{"compound": "bare TiN (100) substrate", "system": "Br atom (in Br3Si; bonded to Si) of reacted SiBr4 (split into Br3Si (on Ti) and Br (on Ti)), coverage 0.86 × 10¹⁴ cm⁻²", "method": "r²SCAN+rVV10", "remark": "other products may be lower", "bond length Br-Si [Å]": 2.24, "height above the adsorbate-free surface's top heavy atom [Å]": 4.6}